InGaZnO4 in a low-density amorphous state at 5.24 g/cm³, O atom (bonded to 1 In, 1 Ga and 2 Zn; 2.95 Å from the defect) at an O vacancy (charge 0; the missing O was bonded to 2 Ga and 1 Zn; nearest metals Zn at 1.4 Å, Ga at 1.7 Å, Ga at 2.8 Å, Ga at 3.6 Å and In at 3.7 Å) by HSE06 on r2SCAN geometries (remark: such values missed their lab check; a learned potential made the glass) -> ¹⁷O C_Q 2.88 MHz